Simulation summary

bare WC(0001), ending in W, tetrakis(dimethylamido)hafnium adsorbed on a full inhibitor layer of aniline (bound by aniline → C6H6N* + ½ H2; 3.4 per nm²), less one molecule per cell,, 0.88 nm² cell / transition-state theory on rev-vdW-DF2//r²SCAN+rVV10 (remark: not checked against measurements; crowded by its periodic images; the layer has a lower form; with estimated vibrations) / activation energy for molecular desorption from the Arrhenius equation at 250 °C 0.91 eV / log10 of the first-order rate constant for molecular desorption in s⁻¹ at 150 °C 8.2 / log10 of the first-order rate constant for molecular desorption in s⁻¹ at 250 °C 10.3 / log10 of the first-order rate constant for molecular desorption in s⁻¹ at 350 °C 11.7
dimerized Ge(100)-(2×1) surface saturated with one H atom per dimer atom, MoF6 adsorbed, 1.28 nm² cell / transition-state theory on r²SCAN+rVV10 (remark: not checked against measurements; an electron probably moves on adsorption) / activation energy for molecular desorption from the Arrhenius equation at 250 °C 0.58 eV / log10 of the pre-exponential factor for molecular desorption in s⁻¹ at 250 °C 14.7 / log10 of the first-order rate constant for molecular desorption in s⁻¹ at 150 °C 7.7 / log10 of the first-order rate constant for molecular desorption in s⁻¹ at 250 °C 9.1 / log10 of the first-order rate constant for molecular desorption in s⁻¹ at 350 °C 10.0 / log10 of the first-order rate constant for molecular desorption in s⁻¹ at 450 °C 10.6
amorphous HfO2 with 6.7 OH per nm², SiCl4 adsorbed, 1.19 nm² cell / transition-state theory on HSE06-D3(BJ)//r²SCAN+rVV10 (remark: not checked against measurements; one patch of a glass that a learned potential made) / activation energy for molecular desorption from the Arrhenius equation at 250 °C 1.54 eV / log10 of the first-order rate constant for molecular desorption in s⁻¹ at 150 °C -0.2 / log10 of the first-order rate constant for molecular desorption in s⁻¹ at 250 °C 3.4 / log10 of the first-order rate constant for molecular desorption in s⁻¹ at 350 °C 5.7 / log10 of the first-order rate constant for molecular desorption in s⁻¹ at 450 °C 7.4
bare Cu(111), RuO4 adsorbed on a full inhibitor layer of 1-octanethiol (bound by OctSH → C8H17S* + ½ H2; 6.1 per nm²), 1.48 nm² cell / transition-state theory on rev-vdW-DF2//r²SCAN+rVV10 (remark: not checked against measurements; with estimated vibrations) / activation energy for molecular desorption from the Arrhenius equation at 250 °C 0.54 eV / log10 of the first-order rate constant for molecular desorption in s⁻¹ at 150 °C 8.9 / log10 of the first-order rate constant for molecular desorption in s⁻¹ at 250 °C 10.2 / log10 of the first-order rate constant for molecular desorption in s⁻¹ at 350 °C 11.0
model Ru native oxide: disordered RuO₂ overlayer on Ru(0001), 3.8 OH per nm², bis(ethylcyclopentadienyl)ruthenium adsorbed on a full inhibitor layer of aniline (bound by aniline + OH* → C6H6N* + H2O; 3.8 per nm²), less one molecule per cell,, 1.57 nm² cell / transition-state theory on optB88-vdW//r²SCAN+rVV10 (remark: not checked against measurements; its electronic state is in doubt; one patch of a glass that a learned potential made; with estimated vibrations) / activation energy for molecular desorption from the Arrhenius equation at 250 °C 1.44 eV / log10 of the first-order rate constant for molecular desorption in s⁻¹ at 150 °C 1.1 / log10 of the first-order rate constant for molecular desorption in s⁻¹ at 250 °C 4.4 / log10 of the first-order rate constant for molecular desorption in s⁻¹ at 350 °C 6.6
bare W(110), tris(tert-butoxy)(hydroxy)silane adsorbed on a full inhibitor layer of (dimethylamino)trimethylsilane (bound by SiMe3(NMe2) → SiC5H14N* + ½ H2; 2.0 per nm²), less one molecule per cell,, 1.48 nm² cell / transition-state theory on optB88-vdW//r²SCAN+rVV10 (remark: not checked against measurements; with estimated vibrations) / activation energy for molecular desorption from the Arrhenius equation at 250 °C 1.56 eV / log10 of the first-order rate constant for molecular desorption in s⁻¹ at 150 °C 1.1 / log10 of the first-order rate constant for molecular desorption in s⁻¹ at 250 °C 4.7 / log10 of the first-order rate constant for molecular desorption in s⁻¹ at 350 °C 7.0
pristine (100) surface of TiN, H2O adsorbed on a full inhibitor layer of trimethoxy(propyl)silane (bound by Si(nPr)(OMe)3 → SiC5H13O2* + CH3O*; 1.7 per nm²), 1.78 nm² cell / transition-state theory on r²SCAN+rVV10 (remark: this method missed its lab check on layers' densities and losses) / activation energy for molecular desorption from the Arrhenius equation at 250 °C 0.61 eV / log10 of the pre-exponential factor for molecular desorption in s⁻¹ at 250 °C 16.8 / log10 of the first-order rate constant for molecular desorption in s⁻¹ at 150 °C 9.5 / log10 of the first-order rate constant for molecular desorption in s⁻¹ at 250 °C 10.9 / log10 of the first-order rate constant for molecular desorption in s⁻¹ at 350 °C 11.9 / log10 of the first-order rate constant for molecular desorption in s⁻¹ at 450 °C 12.5
a-Si₃N₄ with an areal density of 4.3 per nm² for NH₂ and 4.3 per nm² for NH, bis(cyclopentadienyl)dihydridomolybdenum adsorbed on a full inhibitor layer of acetic acid (bound by AcOH + NH2* → C2H3O2* + NH3; 4.3 per nm²), less one molecule per cell,, 1.16 nm² cell / transition-state theory on rev-vdW-DF2//r²SCAN+rVV10 (remark: not checked against measurements; one patch of a glass that a learned potential made; the slab has a lower form; with estimated vibrations) / activation energy for molecular desorption from the Arrhenius equation at 250 °C 0.65 eV / log10 of the first-order rate constant for molecular desorption in s⁻¹ at 150 °C 9.3 / log10 of the first-order rate constant for molecular desorption in s⁻¹ at 250 °C 10.8 / log10 of the first-order rate constant for molecular desorption in s⁻¹ at 350 °C 11.8
0.50 ML O/Mo(110) in the (2×1) phase (3-fold hollow sites), tetrakis(dimethylamido)hafnium adsorbed on a full inhibitor layer of aniline (bound by aniline → C6H6N* + ½ H2; 3.9 per nm²), less one molecule per cell,, 1.82 nm² cell / transition-state theory on r²SCAN+rVV10 (remark: not checked against measurements; with estimated vibrations) / activation energy for molecular desorption from the Arrhenius equation at 250 °C 0.81 eV / log10 of the pre-exponential factor for molecular desorption in s⁻¹ at 250 °C 19.1 / log10 of the first-order rate constant for molecular desorption in s⁻¹ at 150 °C 9.4 / log10 of the first-order rate constant for molecular desorption in s⁻¹ at 250 °C 11.3 / log10 of the first-order rate constant for molecular desorption in s⁻¹ at 350 °C 12.5
pristine (110) surface of NiAl, MoOCl4 adsorbed, 0.92 nm² cell / transition-state theory on r²SCAN+rVV10 (remark: not checked against measurements) / activation energy for molecular desorption from the Arrhenius equation at 250 °C 3.13 eV / log10 of the pre-exponential factor for molecular desorption in s⁻¹ at 250 °C 17.1 / log10 of the first-order rate constant for molecular desorption in s⁻¹ at 150 °C -20.2 / log10 of the first-order rate constant for molecular desorption in s⁻¹ at 250 °C -13.0 / log10 of the first-order rate constant for molecular desorption in s⁻¹ at 350 °C -8.2 / log10 of the first-order rate constant for molecular desorption in s⁻¹ at 450 °C -4.7
a-SiO₂ (F coverage: 4.1 nm⁻²), tetrakis(ethylmethylamido)hafnium adsorbed, 1.45 nm² cell / transition-state theory on HSE06-D3(BJ)//r²SCAN+rVV10 (remark: not checked against measurements; one patch of a glass that a learned potential made; the slab has a lower form) / activation energy for molecular desorption from the Arrhenius equation at 250 °C 1.09 eV / log10 of the first-order rate constant for molecular desorption in s⁻¹ at 150 °C 8.7 / log10 of the first-order rate constant for molecular desorption in s⁻¹ at 250 °C 11.2 / log10 of the first-order rate constant for molecular desorption in s⁻¹ at 350 °C 12.8
Si(100)-(2×1), with one NH2 and one H on each dimer, and every NH2 on the same side of the row, MoO2Cl2 adsorbed on a full inhibitor layer of butanethiol (bound by BuSH + NH2* → C4H9S* + NH3; 3.4 per nm²), less one molecule per cell,, 1.18 nm² cell / transition-state theory on r²SCAN+rVV10 (remark: not checked against measurements; with estimated vibrations) / activation energy for molecular desorption from the Arrhenius equation at 400 °C 1.12 eV / log10 of the pre-exponential factor for molecular desorption in s⁻¹ at 400 °C 16.1 / log10 of the first-order rate constant for molecular desorption in s⁻¹ at 250 °C 5.3 / log10 of the first-order rate constant for molecular desorption in s⁻¹ at 400 °C 7.7 / log10 of the first-order rate constant for molecular desorption in s⁻¹ at 550 °C 9.3
a-TiO₂ (4.1 OH/nm²) bearing O-MoO₂Br* from O-H* + MoO₂Br₂ → O-MoO₂Br* + HBr, H2 adsorbed, 1.46 nm² cell / transition-state theory on ωB97M-V//r²SCAN+rVV10 (remark: not checked against measurements; one patch of a glass that a learned potential made; the precursor's own reaction is doubtful) / activation energy for molecular desorption from the Arrhenius equation at 250 °C 0.01 eV / log10 of the first-order rate constant for molecular desorption in s⁻¹ at 150 °C 12.3 / log10 of the first-order rate constant for molecular desorption in s⁻¹ at 250 °C 12.3 / log10 of the first-order rate constant for molecular desorption in s⁻¹ at 350 °C 12.4 / log10 of the first-order rate constant for molecular desorption in s⁻¹ at 450 °C 12.3
amorphous Al₂O₃ with 7.2 OH/nm², tris(acetylacetonato)ruthenium adsorbed, 2.22 nm² cell / transition-state theory on r²SCAN+rVV10 (remark: not checked against measurements; a lower, reacted state exists; one patch of a glass that a learned potential made; the slab has a lower form) / activation energy for molecular desorption from the Arrhenius equation at 250 °C 1.48 eV / log10 of the pre-exponential factor for molecular desorption in s⁻¹ at 250 °C 21.6 / log10 of the first-order rate constant for molecular desorption in s⁻¹ at 150 °C 4.0 / log10 of the first-order rate constant for molecular desorption in s⁻¹ at 250 °C 7.3 / log10 of the first-order rate constant for molecular desorption in s⁻¹ at 350 °C 9.6 / log10 of the first-order rate constant for molecular desorption in s⁻¹ at 450 °C 11.2
Cu₂O(100) with a bridging-OH density of 5.6 nm⁻² (copper native-oxide model), holding the O-MoOCl₃* left when MoOCl₄ reacts with O-H* and releases HCl, H2 adsorbed, 1.43 nm² cell / transition-state theory on HSE06-D3(BJ)//r²SCAN+rVV10 (remark: not checked against measurements; its electronic state is in doubt; the precursor's own reaction is doubtful) / activation energy for molecular desorption from the Arrhenius equation at 250 °C 0.04 eV / log10 of the first-order rate constant for molecular desorption in s⁻¹ at 150 °C 11.9 / log10 of the first-order rate constant for molecular desorption in s⁻¹ at 250 °C 12.0 / log10 of the first-order rate constant for molecular desorption in s⁻¹ at 350 °C 12.0 / log10 of the first-order rate constant for molecular desorption in s⁻¹ at 450 °C 12.1
hydroxylated monoclinic ZrO2(-111), with 4.5 bridging OH per nm², carrying the product of O-H* + MoO2(acac)2 → O-MoO2(acac)* + Hacac, H2 adsorbed, 1.33 nm² cell / transition-state theory on HSE06-D3(BJ)//r²SCAN+rVV10 (remark: not checked against measurements) / activation energy for molecular desorption from the Arrhenius equation at 250 °C 0.09 eV / log10 of the first-order rate constant for molecular desorption in s⁻¹ at 150 °C 12.6 / log10 of the first-order rate constant for molecular desorption in s⁻¹ at 250 °C 12.8 / log10 of the first-order rate constant for molecular desorption in s⁻¹ at 350 °C 13.0 / log10 of the first-order rate constant for molecular desorption in s⁻¹ at 450 °C 13.0
bare ruthenium(101̄0), tetrakis(dimethylamido)hafnium adsorbed, 0.92 nm² cell / transition-state theory on rev-vdW-DF2//r²SCAN+rVV10 (remark: this method missed its lab check on desorption; crowded by its periodic images; its electronic state is in doubt; r2SCAN+rVV10's magnetism here may be an artefact) / activation energy for molecular desorption from the Arrhenius equation at 250 °C 4.06 eV / log10 of the first-order rate constant for molecular desorption in s⁻¹ at 150 °C -24.7 / log10 of the first-order rate constant for molecular desorption in s⁻¹ at 250 °C -15.4 / log10 of the first-order rate constant for molecular desorption in s⁻¹ at 350 °C -9.2 / log10 of the first-order rate constant for molecular desorption in s⁻¹ at 450 °C -4.7
native W oxide modelled as amorphous WO₃ at an OH density of 4.1 nm⁻², after the reaction O-H* + MoOF₄ → O-MoOF₃* + HF, H2 adsorbed, 1.46 nm² cell / transition-state theory on r²SCAN+rVV10 (remark: not checked against measurements; one patch of a glass that a learned potential made; the precursor's own reaction is doubtful) / activation energy for molecular desorption from the Arrhenius equation at 250 °C 0.02 eV / log10 of the pre-exponential factor for molecular desorption in s⁻¹ at 250 °C 12.4 / log10 of the first-order rate constant for molecular desorption in s⁻¹ at 150 °C 12.1 / log10 of the first-order rate constant for molecular desorption in s⁻¹ at 250 °C 12.2 / log10 of the first-order rate constant for molecular desorption in s⁻¹ at 350 °C 12.2 / log10 of the first-order rate constant for molecular desorption in s⁻¹ at 450 °C 12.2
OH-terminated wurtzite ZnO(0001) with a bridging hydroxyl density of 5.6 nm⁻², MoCl5 adsorbed on a full inhibitor layer of aniline (bound by aniline + OH* → C6H6N* + H2O; 4.9 per nm²), 1.44 nm² cell / transition-state theory on HSE06-D3(BJ)//r²SCAN+rVV10 (remark: not checked against measurements; the adsorbed precursor is ionized, so this holds only at about one per cell; the polar slab has an unscreened field; with estimated vibrations) / activation energy for molecular desorption from the Arrhenius equation at 400 °C 0.82 eV / log10 of the first-order rate constant for molecular desorption in s⁻¹ at 250 °C 8.6 / log10 of the first-order rate constant for molecular desorption in s⁻¹ at 400 °C 10.4 / log10 of the first-order rate constant for molecular desorption in s⁻¹ at 550 °C 11.5
bare CoSi2(111), ending in a Si-Co-Si trilayer, MoCl5 adsorbed on a full inhibitor layer of (dimethylamino)trimethylsilane (bound by SiMe3(NMe2) → SiC5H14N* + H*; 2.7 per nm²), 1.10 nm² cell / transition-state theory on optB88-vdW//r²SCAN+rVV10 (remark: not checked against measurements; the adsorbed precursor is ionized, so this holds only at about one per cell; with estimated vibrations) / activation energy for molecular desorption from the Arrhenius equation at 400 °C 1.13 eV / log10 of the first-order rate constant for molecular desorption in s⁻¹ at 250 °C 5.9 / log10 of the first-order rate constant for molecular desorption in s⁻¹ at 400 °C 8.4 / log10 of the first-order rate constant for molecular desorption in s⁻¹ at 550 °C 9.9
Si₀.₅Ge₀.₅(100) with Si–Ge dimers each carrying OH on the Si and H on the Ge, the OH alternating sides along the row, HfCl4 adsorbed, 1.22 nm² cell / transition-state theory on r²SCAN+rVV10 (remark: not checked against measurements; one random arrangement of the alloy) / activation energy for molecular desorption from the Arrhenius equation at 250 °C 1.10 eV / log10 of the pre-exponential factor for molecular desorption in s⁻¹ at 250 °C 17.1 / log10 of the first-order rate constant for molecular desorption in s⁻¹ at 150 °C 4.0 / log10 of the first-order rate constant for molecular desorption in s⁻¹ at 250 °C 6.5 / log10 of the first-order rate constant for molecular desorption in s⁻¹ at 350 °C 8.2 / log10 of the first-order rate constant for molecular desorption in s⁻¹ at 450 °C 9.4
hydroxylated rutile SnO₂(110), with 4.7 terminal OH and 4.7 bridging OH per nm², tetrakis(dimethylamido)hafnium adsorbed on a full inhibitor layer of (dimethylamino)trimethylsilane (bound by SiMe3(NMe2) + H* → SiC3H9* + C2H7N; 2.3 per nm²), less one molecule per cell,, 1.29 nm² cell / transition-state theory on HSE06-D3(BJ)//r²SCAN+rVV10 (remark: not checked against measurements; sensitive to the slab's thickness; with estimated vibrations) / activation energy for molecular desorption from the Arrhenius equation at 250 °C 1.03 eV / log10 of the first-order rate constant for molecular desorption in s⁻¹ at 150 °C 6.8 / log10 of the first-order rate constant for molecular desorption in s⁻¹ at 250 °C 9.2 / log10 of the first-order rate constant for molecular desorption in s⁻¹ at 350 °C 10.7
Mo native oxide, modeled as a-MoO₃ with 4.1 OH/nm², bis(ethylcyclopentadienyl)ruthenium adsorbed on a full inhibitor layer of ethanol (bound by EtOH + OH* → C2H5O* + H2O; 3.4 per nm²), 1.46 nm² cell / transition-state theory on HSE06-D3(BJ)//r²SCAN+rVV10 (remark: not checked against measurements; its electronic state is in doubt; one patch of a glass that a learned potential made; with estimated vibrations) / activation energy for molecular desorption from the Arrhenius equation at 250 °C 0.85 eV / log10 of the first-order rate constant for molecular desorption in s⁻¹ at 150 °C 8.0 / log10 of the first-order rate constant for molecular desorption in s⁻¹ at 250 °C 10.0 / log10 of the first-order rate constant for molecular desorption in s⁻¹ at 350 °C 11.3
wz-CoO(0001) with 5.7 bridging OH nm⁻², as a model of the native oxide on cobalt, HfCl4 adsorbed on a full inhibitor layer of butylphosphonic acid (bound by BuPO3H2 → PC4H10O3* + H*; 2.8 per nm²), 1.40 nm² cell / transition-state theory on rev-vdW-DF2//r²SCAN+rVV10 (remark: not checked against measurements; it binds more strongly between the inhibitors; this method nearly closes the oxide's gap; with estimated vibrations) / activation energy for molecular desorption from the Arrhenius equation at 250 °C 1.33 eV / log10 of the first-order rate constant for molecular desorption in s⁻¹ at 150 °C 2.6 / log10 of the first-order rate constant for molecular desorption in s⁻¹ at 250 °C 5.6 / log10 of the first-order rate constant for molecular desorption in s⁻¹ at 350 °C 7.7
clean distorted cubic-phase TaN(100), tetrakis(ethylmethylamido)hafnium adsorbed, 1.54 nm² cell / transition-state theory on rev-vdW-DF2//r²SCAN+rVV10 (remark: not checked against measurements; a structure isn't fully relaxed; its electronic state is in doubt; the ideal slab's distortion is peculiar to this cell) / activation energy for molecular desorption from the Arrhenius equation at 250 °C 2.98 eV / log10 of the first-order rate constant for molecular desorption in s⁻¹ at 150 °C -11.4 / log10 of the first-order rate constant for molecular desorption in s⁻¹ at 250 °C -4.6 / log10 of the first-order rate constant for molecular desorption in s⁻¹ at 350 °C 0.0 / log10 of the first-order rate constant for molecular desorption in s⁻¹ at 450 °C 3.3
bare iridium(111), MoO2Cl2 adsorbed on a full inhibitor layer of (dimethylamino)trimethylsilane (bound by SiMe3(NMe2) → SiC5H14N* + ½ H2; 1.9 per nm²), less one molecule per cell,, 1.59 nm² cell / transition-state theory on optB88-vdW//r²SCAN+rVV10 (remark: not checked against measurements; with estimated vibrations) / activation energy for molecular desorption from the Arrhenius equation at 400 °C 2.00 eV / log10 of the first-order rate constant for molecular desorption in s⁻¹ at 250 °C -1.4 / log10 of the first-order rate constant for molecular desorption in s⁻¹ at 400 °C 3.0 / log10 of the first-order rate constant for molecular desorption in s⁻¹ at 550 °C 5.7
(0001)-oriented hexagonal La₂O₃ with a hydroxyl-terminated surface carrying 10.0 OH sites per nm², MoO2Cl2 adsorbed on a full inhibitor layer of aniline (bound by aniline + OH* → C6H6N* + H2O; 3.3 per nm²), 1.20 nm² cell / transition-state theory on rev-vdW-DF2//r²SCAN+rVV10 (remark: not checked against measurements; the slab has a lower form; the surface has many forms, and lower ones may exist; with estimated vibrations) / activation energy for molecular desorption from the Arrhenius equation at 400 °C 0.50 eV / log10 of the first-order rate constant for molecular desorption in s⁻¹ at 250 °C 11.6 / log10 of the first-order rate constant for molecular desorption in s⁻¹ at 400 °C 12.7